{"compound": "ZnTeO3", "space_group": "Pbca", "system": "gap: G0W0, wavelength: 248, period: 100, width: 30, height: 150", "method": "Meep, on r2SCAN with the gap of G₀W₀@r2SCAN", "wire-grid extinction ratio at 248 nm [dB]": 0.2, "wire-grid transmittance at 248 nm [%]": 100}
{"compound": "Ca5(PO4)3", "space_group": "P63/m", "method": "r²SCAN", "bulk modulus [GPa]": 67}
{"compound": "Pr3GaTe2", "space_group": "C2/m", "method": "r2SCAN+rVV10", "shear modulus [GPa]": 32, "Young's modulus [GPa]": 80}
{"compound": "BaAuSn₃ (1 0 3)", "space_group": "I4mm", "method": "r²SCAN", "surface energy [J/m²]": 0.6}